Relaxed structures from a DFT study of these cases:
- an O vacancy with added H near the interface of orthorhombic Hf0.5Zr0.5O2(100) on amorphous SiO2
- an O vacancy near the interface of orthorhombic Hf0.5Zr0.5O2(100) on amorphous SiO2

They can include metastable forms and reference structures, such as a clean host or a free molecule. Learned potentials proposed many of the starting structures, and made any amorphous part.

A periodic cell (HHf25O173Si37Zr25, net moment 1 μB), relaxed in r2SCAN:
261
Lattice="11.3069 0 0 0.0483 11.343 0 0 0 25.8547" pbc="T T T"
O 11.189 10.247 0.006
O 6.738 1.041 0.118
O 2.865 5.997 0.088
O 4.928 7.656 0.227
O 9.307 1.85 0.255
O 0.359 6.767 0.254
O 7.256 8.837 0.265
O 4.881 4.112 0.372
O 2.441 10.919 0.365
Zr 9.108 4.093 0.933
Zr 2.401 1.823 0.962
Hf 1.097 4.98 0.972
Hf 3.54 9.3 1.082
Zr 11.281 8.576 1.163
Hf 5.898 2.759 1.328
Zr 4.617 5.829 1.273
Zr 6.82 10.693 1.283
Hf 10.454 0.585 1.429
Hf 8.217 7.367 1.377
O 8.787 10.72 1.73
O 4.24 1.578 1.769
O 10.911 3.671 1.82
O 6.573 6.177 1.832
O 1.846 8.419 1.862
O 7.662 3.298 2.401
O 5.304 10.059 2.409
O 0.917 1.06 2.456
O 2.005 3.37 2.459
O 9.893 7.903 2.529
O 3.136 5.551 2.601
O 8.872 5.584 2.571
O 6.464 1.006 2.728
O 4.14 7.884 2.663
O 11.022 10.206 2.673
O 0.663 6.114 2.908
O 5.255 4.022 2.977
O 7.471 8.638 2.964
O 2.991 10.697 3.014
O 9.764 1.603 3.091
Zr 4.579 0.49 3.627
Zr 0.234 2.827 3.625
Zr 7.032 5.095 3.638
Zr 2.4 7.306 3.623
Zr 9.25 9.668 3.717
Hf 7.927 1.792 4.015
Hf 3.403 4.056 4.008
Hf 10.276 6.278 4.012
Hf 5.636 8.565 3.966
Hf 1.235 10.855 3.985
O 3.471 1.967 4.453
O 10.311 4.219 4.511
O 5.797 6.504 4.457
O 1.224 8.769 4.49
O 8.065 11.076 4.511
O 0.48 1.255 5.035
O 7.268 3.533 5.042
O 9.548 8.062 5.044
O 5.04 10.314 5.033
O 2.73 5.785 5.099
O 8.445 5.802 5.222
O 6.152 1.275 5.33
O 1.656 3.529 5.252
O 3.921 8.057 5.269
O 10.692 10.354 5.271
O 9.145 1.99 5.746
O 4.659 4.229 5.707
O 0.169 6.496 5.705
O 6.942 8.788 5.673
O 2.455 11.06 5.713
Zr 2.275 1.776 6.306
Zr 9.072 4.057 6.307
Zr 4.544 6.318 6.294
Zr 0.043 8.6 6.285
Zr 6.824 10.869 6.295
Hf 10.34 0.607 6.619
Hf 8.093 7.397 6.601
Hf 3.622 9.652 6.625
Hf 5.819 2.858 6.672
Hf 1.327 5.11 6.675
O 6.397 6.209 7.109
O 1.896 8.534 7.132
O 4.103 1.717 7.194
O 10.912 3.961 7.178
O 8.654 10.804 7.167
O 0.801 1.099 7.618
O 9.855 7.928 7.644
O 7.583 3.415 7.714
O 3.103 5.641 7.692
O 5.376 10.209 7.67
O 11.011 10.193 7.837
O 8.751 5.661 7.864
O 4.24 7.956 7.882
O 6.492 1.138 7.984
O 1.94 3.385 7.997
O 0.704 6.262 8.349
O 7.473 8.528 8.331
O 9.727 1.744 8.402
O 5.177 3.938 8.429
O 3.032 10.798 8.384
Zr 6.917 5.204 8.941
Zr 2.464 7.4 8.901
Zr 9.181 9.704 8.893
Zr 4.717 0.616 8.988
Zr 0.104 2.887 8.999
Hf 10.167 6.366 9.235
Hf 1.185 10.825 9.156
Hf 5.664 8.676 9.307
Hf 7.9 1.915 9.362
Hf 3.39 4.013 9.389
O 5.635 6.579 9.715
O 1.204 8.775 9.673
O 10.32 4.353 9.89
O 3.482 1.945 10.001
O 8.245 11.25 9.956
O 0.561 1.196 10.159
O 2.671 5.791 10.287
O 9.58 8.128 10.252
O 5.113 10.435 10.279
O 7.191 3.681 10.379
O 8.339 5.966 10.45
O 10.679 10.359 10.363
O 3.84 8.182 10.573
O 6.169 1.419 10.658
O 1.566 3.51 10.75
O 7 8.944 10.933
O 11.319 6.568 11.045
O 9.167 2.183 11.098
O 4.606 4.276 11.121
O 2.255 10.853 11.155
Zr 4.389 6.379 11.481
Zr 0.113 8.666 11.456
Hf 10.004 0.427 11.65
Zr 2.135 1.561 11.551
Zr 8.908 4.226 11.649
Zr 6.735 10.94 11.695
Hf 1.097 5.216 11.937
Hf 8.21 7.551 11.854
Hf 5.966 3.079 12.117
O 6.316 6.394 12.212
Hf 3.328 9.499 12.325
O 1.792 8.249 12.362
O 8.463 11.146 12.59
O 0.247 1.476 12.699
O 10.771 3.937 12.758
O 2.91 5.783 12.901
O 9.854 8.227 12.897
O 10.975 10.357 12.942
O 3.433 1.125 13.045
O 8.711 5.917 13.109
O 5.101 10.457 13.114
O 6.087 1.315 13.171
O 4.537 7.778 13.213
O 7.391 3.895 13.41
O 1.834 3.299 13.454
O 7.208 8.393 13.497
Si 0.222 2.8 13.622
Si 6.049 7.318 13.589
O 4.563 3.495 13.711
Si 4.769 0.586 13.779
O 0.699 5.931 13.842
Si 10.288 9.341 14.009
O 2.652 9.952 14.187
Si 7.753 5.269 14.258
Si 3.167 3.713 14.375
Si 2.175 6.238 14.363
O 6.439 6.17 14.708
O 0.231 8.811 14.878
O 9.136 9.694 15.097
O 2.45 7.552 15.242
Si 1.805 9.051 15.204
O 2.81 5.012 15.262
O 4.735 0.783 15.424
O 8.629 5.094 15.616
O 2.92 2.571 15.684
Si 11.113 1.967 15.796
O 0.307 0.438 15.898
O 9.57 2.004 16.272
H 2.109 2.808 16.28
Si 4.271 1.924 16.456
O 9.466 7.486 16.512
O 5.245 3.207 16.623
Si 9.149 9.078 16.605
O 1.708 9.73 16.707
Si 9.422 5.901 16.781
O 0.73 2.898 16.856
O 10.885 5.206 16.963
Si 0.457 10.676 17.118
O 7.719 9.273 17.391
O 10.362 9.867 17.363
O 7.646 3.141 17.532
Si 8.949 2.264 17.755
O 3.733 1.519 17.928
Si 6.177 3.643 17.887
Si 11.309 3.966 17.914
O 8.784 5.628 18.237
O 6.222 5.222 18.252
O 0.634 0.227 18.465
O 8.574 0.901 18.513
O 10.083 3.113 18.548
Si 7.09 9.011 18.886
O 5.649 2.776 19.143
O 0.958 4.401 19.117
Si 7.462 5.909 19.099
O 5.48 9.071 19.198
O 7.439 7.496 19.301
Si 4.317 1.903 19.424
O 1.398 6.948 19.611
O 0.774 9.468 19.849
O 7.773 10.118 19.847
Si 8.589 0.131 19.943
Si 0.377 11.014 19.967
O 4.714 0.533 20.14
Si 1.294 5.476 20.277
O 10.137 11.12 20.351
O 3.368 2.712 20.462
O 7.558 5.187 20.531
Si 1.598 8.28 20.517
O 3.155 8.715 20.532
Si 4.762 8.797 20.65
O 2.729 5.158 20.916
O 1.137 0.466 21.097
O 8.018 1.115 21.073
O 5.161 4.409 21.269
O 5.312 7.449 21.36
Si 3.642 3.974 21.491
O 0.245 5.529 21.521
Si 4.756 0.172 21.729
O 5.168 9.955 21.713
Si 6.657 4.686 21.779
O 0.915 8.004 21.968
O 7.305 3.326 22.325
O 3.347 0.418 22.422
Si 7.32 1.723 22.378
O 5.835 1.099 22.486
Si 1.769 0.668 22.566
Si 0.43 6.632 22.727
O 6.549 5.809 22.936
Si 5.507 7.053 22.927
O 1.462 2.153 23.132
O 3.405 3.737 23.076
O 4.103 6.72 23.625
O 10.392 6.689 23.618
O 8.143 1.373 23.733
O 1.634 6.291 23.73
O 1.253 10.938 23.651
O 6.184 8.27 23.765
Si 2.54 2.872 24.157
Si 2.817 6.972 24.623
O 3.334 1.744 24.974
O 2.654 8.493 25.143
Si 7.938 1.874 25.245
Si 10.195 6.408 25.231
Si 1.139 11.089 25.247
Si 5.869 8.692 25.275
O 1.871 3.58 25.505
O 10.692 4.774 25.518
O 7.443 3.376 25.598
O 5.196 10.115 25.652
O 0.586 1.212 25.769
O 8.64 5.867 25.794
O 9.681 7.952 25.815

A periodic cell (HHf25O173Si37Zr25, charge +1), relaxed in r2SCAN:
261
Lattice="11.3069 0 0 0.0483 11.343 0 0 0 25.8547" pbc="T T T"
O 11.191 10.262 0.009
O 6.742 1.053 0.12
O 2.871 6.003 0.089
O 4.939 7.663 0.223
O 9.311 1.859 0.255
O 0.363 6.772 0.254
O 7.265 8.843 0.267
O 4.885 4.114 0.384
O 2.447 10.923 0.358
Zr 2.415 1.832 0.95
Zr 9.114 4.1 0.926
Hf 1.1 4.98 0.95
Hf 3.547 9.299 1.054
Zr 11.288 8.586 1.154
Hf 5.911 2.764 1.329
Zr 4.626 5.84 1.265
Zr 6.827 10.701 1.272
Hf 10.462 0.596 1.424
Hf 8.228 7.374 1.374
O 8.793 10.728 1.735
O 4.251 1.584 1.77
O 10.917 3.68 1.82
O 6.581 6.185 1.838
O 1.854 8.429 1.861
O 7.675 3.309 2.408
O 5.315 10.072 2.405
O 0.924 1.074 2.456
O 2.019 3.385 2.456
O 9.904 7.913 2.528
O 3.166 5.566 2.615
O 8.884 5.593 2.575
O 6.479 1.015 2.733
O 4.152 7.899 2.656
O 11.033 10.216 2.672
O 0.679 6.122 2.915
O 5.272 4.019 2.995
O 7.482 8.644 2.97
O 2.999 10.714 3.021
O 9.774 1.611 3.098
Zr 4.587 0.499 3.615
Zr 0.247 2.84 3.615
Zr 7.042 5.103 3.635
Zr 2.41 7.317 3.609
Zr 9.257 9.681 3.706
Hf 7.939 1.804 4.014
Hf 3.418 4.066 4.005
Hf 10.289 6.288 4.005
Hf 5.643 8.577 3.955
Hf 1.242 10.871 3.975
O 3.481 1.975 4.459
O 10.322 4.229 4.521
O 5.807 6.514 4.468
O 1.235 8.781 4.494
O 8.078 11.088 4.52
O 0.492 1.269 5.037
O 9.562 8.075 5.045
O 5.052 10.327 5.031
O 7.283 3.546 5.058
O 2.744 5.798 5.109
O 8.454 5.817 5.225
O 6.167 1.289 5.342
O 1.667 3.542 5.253
O 3.93 8.071 5.266
O 10.699 10.37 5.271
O 4.67 4.239 5.726
O 0.175 6.506 5.717
O 6.95 8.799 5.68
O 2.458 11.07 5.721
O 9.154 2.005 5.763
Zr 2.289 1.786 6.293
Zr 9.088 4.072 6.3
Zr 4.557 6.332 6.282
Zr 0.061 8.616 6.268
Zr 6.835 10.878 6.288
Hf 10.352 0.618 6.61
Hf 8.108 7.412 6.59
Hf 3.635 9.664 6.614
Hf 5.839 2.868 6.672
Hf 1.345 5.122 6.666
O 6.412 6.22 7.124
O 1.91 8.541 7.139
O 4.116 1.735 7.198
O 10.926 3.971 7.19
O 8.664 10.826 7.179
O 0.803 1.124 7.622
O 9.87 7.947 7.646
O 7.597 3.431 7.743
O 3.123 5.647 7.707
O 5.383 10.227 7.666
O 11.025 10.207 7.835
O 8.766 5.678 7.864
O 4.26 7.97 7.879
O 6.505 1.154 8.003
O 1.961 3.39 7.99
O 7.491 8.549 8.34
O 9.738 1.755 8.44
O 0.728 6.261 8.362
O 3.04 10.809 8.389
O 5.21 3.943 8.464
Zr 6.918 5.223 8.931
Zr 2.484 7.419 8.892
Zr 9.196 9.733 8.889
Zr 4.713 0.637 8.978
Zr 0.14 2.878 8.975
Hf 10.187 6.418 9.196
Hf 1.193 10.825 9.158
Hf 5.678 8.703 9.296
Hf 7.903 1.933 9.368
Hf 3.396 4.033 9.38
O 5.655 6.596 9.714
O 1.198 8.768 9.676
O 10.309 4.357 9.887
O 3.485 1.963 10.009
O 8.267 11.287 9.985
O 0.579 1.204 10.155
O 9.589 8.148 10.246
O 2.685 5.815 10.303
O 5.142 10.462 10.268
O 8.387 5.976 10.429
O 10.688 10.372 10.367
O 7.269 3.715 10.472
O 3.864 8.204 10.571
O 6.165 1.466 10.669
O 1.564 3.533 10.73
O 7.007 8.963 10.951
O 4.608 4.282 11.126
O 11.275 6.533 11.066
O 9.148 2.226 11.165
O 2.259 10.853 11.159
Zr 2.134 1.567 11.55
Zr 9.033 4.287 11.546
Zr 4.412 6.407 11.481
Zr 0.112 8.665 11.461
Hf 9.987 0.43 11.659
Zr 6.731 10.967 11.7
Hf 8.211 7.571 11.845
Hf 1.169 5.252 11.932
Hf 5.909 3.07 12.128
O 6.348 6.398 12.184
O 1.805 8.218 12.333
Hf 3.326 9.499 12.324
O 8.458 11.143 12.605
O 0.24 1.49 12.688
O 10.794 3.962 12.724
O 2.963 5.791 12.919
O 9.854 8.216 12.898
O 10.97 10.351 12.93
O 3.436 1.119 13.037
O 8.753 5.846 13.03
O 5.104 10.445 13.108
O 6.073 1.308 13.181
O 4.574 7.766 13.218
O 7.435 3.837 13.291
O 1.841 3.307 13.439
O 7.251 8.336 13.534
Si 0.222 2.816 13.611
Si 6.078 7.276 13.592
O 4.557 3.479 13.708
Si 4.758 0.565 13.789
O 0.739 5.928 13.837
Si 10.291 9.335 14.009
Si 7.789 5.199 14.187
O 2.648 9.942 14.173
Si 3.163 3.696 14.392
Si 2.209 6.235 14.379
O 6.465 6.072 14.652
O 0.243 8.795 14.856
O 9.142 9.701 15.089
O 2.472 7.554 15.249
Si 1.809 9.046 15.207
O 2.828 5.001 15.274
O 4.711 0.756 15.428
O 8.673 5.045 15.538
O 2.904 2.552 15.681
Si 11.103 1.967 15.79
O 0.293 0.435 15.884
O 9.562 2.006 16.261
H 2.082 2.791 16.282
O 9.446 7.465 16.449
Si 4.25 1.897 16.465
O 5.228 3.178 16.611
Si 9.145 9.06 16.59
Si 9.415 5.88 16.729
O 1.706 9.737 16.697
O 0.728 2.896 16.845
O 10.883 5.204 16.942
Si 0.446 10.674 17.111
O 10.366 9.838 17.348
O 7.717 9.255 17.374
O 7.63 3.123 17.514
Si 8.941 2.26 17.748
O 3.71 1.498 17.933
Si 6.161 3.621 17.877
Si 11.304 3.97 17.905
O 6.195 5.201 18.233
O 8.746 5.61 18.166
O 0.618 0.228 18.454
O 8.583 0.895 18.509
O 10.074 3.12 18.531
Si 7.093 8.998 18.874
O 5.638 2.752 19.131
O 0.952 4.409 19.105
Si 7.445 5.892 19.063
O 5.487 9.071 19.195
O 7.431 7.477 19.275
Si 4.305 1.886 19.427
O 1.408 6.951 19.604
O 0.782 9.469 19.835
O 7.793 10.099 19.829
Si 8.595 0.119 19.938
Si 0.38 11.012 19.961
O 4.701 0.518 20.143
Si 1.299 5.479 20.268
O 10.143 11.119 20.355
O 3.362 2.703 20.463
O 7.559 5.168 20.494
Si 1.607 8.284 20.509
O 3.163 8.723 20.528
Si 4.769 8.799 20.647
O 2.734 5.154 20.904
O 1.151 0.463 21.086
O 8.012 1.093 21.069
O 5.167 4.399 21.252
O 5.314 7.446 21.354
Si 3.646 3.971 21.48
O 0.252 5.535 21.515
Si 4.758 0.164 21.734
O 5.183 9.949 21.716
Si 6.666 4.678 21.752
O 0.927 8.009 21.962
O 7.317 3.321 22.304
O 3.351 0.402 22.434
Si 7.321 1.718 22.368
O 5.833 1.103 22.484
Si 1.774 0.663 22.557
Si 0.439 6.638 22.718
O 6.564 5.802 22.91
Si 5.522 7.046 22.916
O 1.472 2.15 23.126
O 3.413 3.743 23.069
O 4.121 6.714 23.629
O 10.402 6.697 23.614
O 1.246 10.942 23.647
O 8.143 1.378 23.73
O 1.641 6.294 23.726
O 6.204 8.257 23.762
Si 2.549 2.875 24.144
Si 2.829 6.969 24.613
O 3.345 1.754 24.973
O 2.665 8.491 25.138
Si 7.943 1.882 25.238
Si 10.201 6.417 25.224
Si 1.141 11.1 25.24
Si 5.885 8.693 25.264
O 1.877 3.585 25.493
O 10.697 4.779 25.512
O 7.448 3.385 25.602
O 5.209 10.117 25.64
O 0.595 1.223 25.771
O 8.648 5.876 25.795
O 9.688 7.961 25.812

A periodic cell (HHf25O173Si37Zr25, net moment 1 μB), relaxed in r2SCAN:
261
Lattice="11.3069 0 0 0.0483 11.343 0 0 0 25.8547" pbc="T T T"
O 11.189 10.233 0.002
O 6.736 1.031 0.114
O 2.868 5.985 0.081
O 9.307 1.838 0.248
O 0.362 6.758 0.248
O 4.931 7.642 0.224
O 7.258 8.827 0.262
O 4.885 4.103 0.362
O 2.44 10.906 0.358
Zr 9.108 4.082 0.927
Zr 2.398 1.81 0.959
Hf 1.101 4.972 0.972
Hf 3.542 9.29 1.077
Zr 11.28 8.565 1.162
Hf 5.896 2.749 1.32
Zr 4.617 5.817 1.271
Zr 6.82 10.682 1.279
Hf 10.452 0.574 1.425
Hf 8.216 7.356 1.374
O 8.785 10.711 1.726
O 4.238 1.57 1.765
O 10.911 3.661 1.815
O 6.574 6.168 1.828
O 1.848 8.409 1.853
O 7.659 3.287 2.394
O 5.3 10.047 2.402
O 0.915 1.049 2.451
O 2.003 3.358 2.454
O 9.89 7.893 2.527
O 3.127 5.539 2.59
O 8.872 5.573 2.566
O 6.461 0.994 2.724
O 4.139 7.871 2.658
O 11.021 10.196 2.668
O 0.659 6.106 2.9
O 5.251 4.018 2.967
O 7.469 8.63 2.959
O 2.989 10.689 3.007
O 9.762 1.594 3.085
Zr 4.576 0.48 3.623
Zr 0.231 2.817 3.621
Zr 7.031 5.085 3.634
Zr 2.398 7.297 3.619
Zr 9.248 9.659 3.714
Hf 7.925 1.782 4.011
Hf 3.401 4.047 4.001
Hf 10.273 6.269 4.008
Hf 5.635 8.555 3.962
Hf 1.233 10.846 3.98
O 3.471 1.958 4.447
O 10.31 4.21 4.506
O 5.797 6.495 4.451
O 1.222 8.76 4.483
O 8.063 11.067 4.507
O 0.478 1.246 5.029
O 7.266 3.523 5.037
O 9.545 8.052 5.04
O 5.038 10.305 5.027
O 2.73 5.775 5.09
O 1.654 3.52 5.246
O 8.444 5.793 5.217
O 6.151 1.266 5.326
O 3.92 8.048 5.263
O 10.691 10.345 5.266
O 9.143 1.981 5.74
O 4.658 4.219 5.699
O 0.169 6.489 5.697
O 6.939 8.778 5.669
O 2.455 11.052 5.706
Zr 2.273 1.768 6.302
Zr 9.069 4.048 6.304
Zr 4.543 6.308 6.289
Zr 0.041 8.591 6.281
Zr 6.821 10.86 6.292
Hf 10.337 0.599 6.616
Hf 8.089 7.387 6.598
Hf 3.62 9.643 6.621
Hf 5.816 2.849 6.669
Hf 1.324 5.101 6.668
O 6.395 6.199 7.105
O 1.894 8.528 7.124
O 4.101 1.709 7.189
O 10.909 3.953 7.171
O 8.651 10.797 7.163
O 0.798 1.091 7.612
O 9.852 7.92 7.64
O 7.581 3.406 7.712
O 3.1 5.632 7.681
O 5.374 10.201 7.666
O 11.008 10.185 7.831
O 8.749 5.652 7.86
O 4.238 7.948 7.877
O 6.49 1.129 7.983
O 1.936 3.376 7.989
O 0.7 6.256 8.339
O 7.47 8.522 8.327
O 9.723 1.738 8.397
O 5.174 3.931 8.421
O 3.03 10.791 8.376
Zr 6.915 5.192 8.941
Zr 2.46 7.392 8.895
Zr 9.178 9.697 8.889
Zr 4.715 0.606 8.984
Zr 0.102 2.878 8.995
Hf 10.166 6.36 9.23
Hf 1.184 10.818 9.151
Hf 5.661 8.667 9.305
Hf 7.895 1.909 9.363
Hf 3.387 4.005 9.379
O 5.635 6.575 9.708
O 1.202 8.768 9.665
O 10.321 4.347 9.884
O 3.481 1.938 9.996
O 8.25 11.245 9.96
O 0.559 1.189 10.152
O 9.574 8.12 10.247
O 2.668 5.782 10.269
O 5.106 10.426 10.278
O 7.183 3.672 10.386
O 8.334 5.961 10.443
O 10.677 10.351 10.356
O 3.833 8.175 10.569
O 6.162 1.409 10.658
O 1.561 3.5 10.745
O 6.997 8.938 10.931
O 11.325 6.565 11.034
O 9.168 2.179 11.091
O 4.599 4.271 11.107
O 2.251 10.845 11.143
Zr 0.11 8.66 11.447
Zr 2.137 1.55 11.544
Zr 4.385 6.371 11.473
Hf 9.989 0.416 11.639
Zr 8.909 4.222 11.64
Zr 6.723 10.935 11.7
Hf 8.206 7.542 11.85
Hf 1.095 5.207 11.93
Hf 5.936 3.069 12.126
O 6.313 6.389 12.207
Hf 3.327 9.496 12.321
O 1.781 8.264 12.365
O 8.453 11.149 12.595
O 0.241 1.458 12.691
O 10.76 3.923 12.761
O 2.89 5.814 12.865
O 9.854 8.212 12.893
O 10.962 10.35 12.938
O 3.428 1.098 13.036
O 8.704 5.906 13.107
O 5.101 10.442 13.116
O 6.073 1.304 13.175
O 4.535 7.774 13.207
O 7.377 3.884 13.392
O 1.829 3.287 13.451
O 7.208 8.382 13.497
Si 0.233 2.789 13.598
Si 6.044 7.312 13.584
O 4.535 3.489 13.683
Si 4.759 0.568 13.793
O 0.695 5.909 13.84
Si 10.287 9.326 14.002
Si 7.737 5.256 14.242
O 2.654 9.944 14.19
Si 2.179 6.218 14.346
Si 3.159 3.639 14.431
O 6.43 6.16 14.702
O 0.229 8.806 14.878
O 9.135 9.675 15.095
O 2.821 5.001 15.236
O 2.446 7.533 15.23
Si 1.809 9.032 15.196
O 4.725 0.752 15.433
O 8.611 5.065 15.605
Si 11.097 1.903 15.74
O 2.898 2.555 15.689
O 0.299 0.394 15.893
O 9.587 1.999 16.275
Si 4.212 1.916 16.435
H 1.721 2.874 16.54
O 9.464 7.455 16.502
O 5.241 3.168 16.62
Si 9.146 9.05 16.597
O 1.71 9.699 16.71
Si 9.405 5.872 16.761
O 0.737 2.857 16.885
O 10.872 5.158 16.936
Si 0.456 10.634 17.122
O 7.718 9.245 17.382
O 10.361 9.829 17.366
O 7.652 3.107 17.535
Si 8.947 2.228 17.757
O 3.714 1.502 17.93
Si 6.17 3.6 17.877
Si 11.281 3.977 17.949
O 6.229 5.181 18.244
O 8.796 5.59 18.229
O 0.621 0.209 18.456
O 8.592 0.861 18.51
O 10.096 3.069 18.549
Si 7.093 8.979 18.877
O 5.655 2.739 19.143
O 0.954 4.402 19.121
Si 7.464 5.872 19.087
O 5.487 9.046 19.199
O 7.441 7.461 19.278
Si 4.314 1.874 19.413
O 1.415 6.938 19.614
O 0.797 9.459 19.839
O 7.786 10.079 19.842
Si 8.596 0.094 19.945
Si 0.383 11 19.965
O 4.703 0.502 20.134
Si 1.309 5.473 20.289
O 10.144 11.089 20.357
O 3.375 2.689 20.462
O 7.57 5.162 20.524
Si 1.611 8.272 20.52
O 3.168 8.699 20.545
Si 4.776 8.779 20.655
O 2.742 5.135 20.913
O 1.141 0.461 21.09
O 8.019 1.082 21.067
O 5.172 4.389 21.262
O 5.327 7.43 21.36
Si 3.655 3.948 21.489
O 0.252 5.523 21.522
Si 4.756 0.152 21.724
O 5.184 9.938 21.715
Si 6.668 4.663 21.773
O 0.913 7.999 21.963
O 7.318 3.303 22.313
O 3.348 0.39 22.421
Si 7.322 1.7 22.371
O 5.832 1.09 22.474
Si 1.772 0.655 22.562
Si 0.433 6.629 22.729
O 6.561 5.786 22.93
Si 5.519 7.031 22.927
O 1.47 2.143 23.125
O 3.416 3.721 23.075
O 4.113 6.699 23.621
O 10.394 6.681 23.616
O 1.246 10.929 23.644
O 8.14 1.35 23.728
O 1.642 6.286 23.721
O 6.195 8.248 23.765
Si 2.545 2.86 24.156
Si 2.827 6.961 24.619
O 3.336 1.729 24.971
O 2.664 8.482 25.132
Si 7.938 1.861 25.239
Si 10.197 6.398 25.23
Si 1.137 11.077 25.242
Si 5.873 8.678 25.272
O 1.874 3.568 25.501
O 10.694 4.765 25.514
O 7.445 3.364 25.588
O 5.199 10.102 25.644
O 0.585 1.201 25.763
O 8.641 5.856 25.789
O 9.682 7.94 25.813
